Computed values

compound	system	method	⁶⁹Ga quadrupolar coupling constant CQ [MHz]	Voronoi spin population of the atom [electrons]
monoclinic gallium sesquioxide	W-on-Ga substitution, charge 0, spin 3/2, on the Ga site with 6 O at a mean 2.00 Å, about Cs symmetry, nucleus: Ga with 4 O at 1.83 to 1.87 Å, 3.33 Å from the atom with the most spin	PBEsol on HSE06 geometries	19.0	0.005
wurtzite gallium mononitride	complex of F at an interstitial site and a Mn-on-Ga substitution, charge -1, spin 2, about Cs symmetry, nucleus: Ga with 4 N at 1.89 to 1.96 Å, 3.22 Å from the atom with the most spin, mean of 2 alike	DD-PBE0 on HSE06 geometries	-13.4	0.008